siderite (iron(II) carbonate) (space group R-3c)
functional: hybrid DFT (HSE06)
maximum local spin moment: 3.533 μB
expt.: ordered moment 5 μB (calcite type, for Fe, neutron diffraction)

H4FeMnO4 (space group P2/m), isolated sheet, 1L
functional: rVV10
remark: not the ground state
maximum local spin moment: 4.168 μB